Q: What does r²SCAN+rVV10 give for WMn2Si [#225] (remark: doubtful: it includes the strain energy of another functional's geometry)?
A: The formation energy is -0.18 eV/atom.

Q: What does rev-vdW-DF2 give for Ag5H3F2 [C2/m]?
A: The formation energy is -0.27 eV/atom.

Q: What does HSE06 give for LaRu2Zn2C [P4/mmm]?
A: The formation energy is -0.36 eV/atom.

Q: What does r2SCAN give for TaTiC2 [#59]?
A: The formation energy is -0.95 eV/atom.

Task: estimate the HSE06 result for SrCd2F6 [#162].
Answer: formation energy -2.87 eV/atom

Task: estimate the PET-MAD-S 1.6 (machine-learned potential) result for TaRu2Si [#123].
Answer: formation energy -0.55 eV/atom

Task: estimate the MS0 result for ordered Hg0.25Cd0.75Se0.25Te0.75 [#156].
Answer: formation energy -0.43 eV/atom

Task: estimate the optPBE-vdW result for TaPt2Se4Te2 [#12].
Answer: formation energy -0.32 eV/atom

Task: estimate the MS1 result for Ti2MoCu [#123].
Answer: formation energy -0.15 eV/atom

Task: estimate the r2SCAN result for Au5ZnAl2 [Cmmm].
Answer: formation energy -0.24 eV/atom

Q: What does vdW-DF-cx give for Hg4MgZnSe4Te2 [#21]?
A: The formation energy is -0.42 eV/atom.

Q: What does r2SCAN give for ordered Zn0.25Cd0.25Hg0.5S [#82]?
A: The formation energy is -0.56 eV/atom.

Q: What does r2SCAN give for HfIn2Al [#119]?
A: The formation energy is -0.20 eV/atom.

Q: What does PBEsol give for ordered Cs0.5Rb0.5LuO2 [#187]?
A: The formation energy is -2.72 eV/atom.

Q: What does PBEsol give for CrNi5 [#123]?
A: The formation energy is 0.01 eV/atom.

Task: estimate the PBEsol result for WZr4TiN6 [#99].
Answer: formation energy -1.57 eV/atom

Task: estimate the SG4 result for Sn3Ge2Si3 [Cm].
Answer: formation energy 0.11 eV/atom

Q: What does PET-OMAD-S (machine-learned potential) give for YAuTe2 [#166]?
A: The formation energy is -0.71 eV/atom.

Task: estimate the LDA result for YCuSe2 [#156].
Answer: formation energy -1.24 eV/atom

Task: estimate the PBEsol result for Sc2GeS [#166].
Answer: formation energy -1.43 eV/atom

Q: What does PBEsol give for YHSSe [P21/m]?
A: The formation energy is -1.31 eV/atom.

Q: What does HSE06 give for CaSr5As4 [P-3m1] (remark: doubtful: it includes the strain energy of another functional's geometry)?
A: The formation energy is -1.22 eV/atom.

Q: What does HSE06 give for TiMnAlGa [#139] (remark: doubtful)?
A: The formation energy is -0.33 eV/atom.

Q: What does r²SCAN+SOC give for ordered Hf0.5Zr0.5TaGe [#107]?
A: The formation energy is -0.67 eV/atom.

Q: What does PBEsol give for VSn [#198]?
A: The formation energy is 0.03 eV/atom.

Q: What does r2SCAN give for PtAuAg2 [#160]?
A: The formation energy is -0.03 eV/atom.

Task: estimate the r2SCAN result for La2Au3Ga [#25].
Answer: formation energy -0.90 eV/atom

Q: What does LDA give for TiTa2N [#129]?
A: The formation energy is -1.00 eV/atom.

Task: estimate the mBEEF result for MoCu3 [#25] (remark: doubtful: it includes the strain energy of another functional's geometry).
Answer: formation energy 0.28 eV/atom

Task: estimate the HSE06 result for Ti2SnN [#160].
Answer: formation energy -1.10 eV/atom

Task: estimate the HSE06 result for BaLaZn2Sb2 [P-3m1] (remark: doubtful: it includes the strain energy of another functional's geometry).
Answer: formation energy -0.81 eV/atom

Q: What does r²SCAN+D3(BJ) give for LiAgGa2Te4 [#121] (remark: doubtful: it includes the strain energy of another functional's geometry)?
A: The formation energy is -0.49 eV/atom.